First-principles data

Formula  Space group  Theory  Remark  Mean distance from Re to its 12 nearest neighbours [Å]  Mean distance from Pt to its 12 nearest neighbours [Å]
intermetallic RePtFe2  C2/m  DFT-PBEsol  not the ground state  2.605  2.618